Calculated properties

Within PBE, Cu replacing Au in A15 Nb3Au (1 of 8 replaced) is found to have a D(E) averaged from about 0.4 eV below to about 0.4 eV above E_F of 1.157 states/eV per atom.
Mg substituting for In in ThNiIn (P31m) (1 in 9) was studied in r2SCAN, where its D(E) averaged from about 0.4 eV below to about 0.4 eV above E_F equals 0.611 states/eV per atom.